## hydroxylated m-HfO$_2$(-111) with terminal and bridging OH coverages of 2.3 and 2.3 nm⁻², surface Hf atom (bonded to 6 O, and to O of the adsorbate; 1.9 Å below the adsorbate-free surface's top heavy atom; one of 2 alike) beside intact adsorbed 2,2,6,6-tetramethyl-3,5-heptanedione (enol), adsorption density 0.57 nm⁻²
HSE06 ΔSCF on r²SCAN+rVV10 geometries results
remark: its lab check passed, but had no case like this; its calibration, in a metal, may not carry over; at best metastable, as a reacted form is lower; less sure for a transition metal in a compound
Hf 4f7/2 core-level binding energy (CLBE, from the surface's pre-adsorption vacuum level, aligned to one measured peak): 21.47 eV